Simulation summary

Task: estimate the HSE06 result for Zr3Pd2Pt2As4 (Fmm2).
Answer: average bond length from Pd to its 7 closest atoms 2.623 Å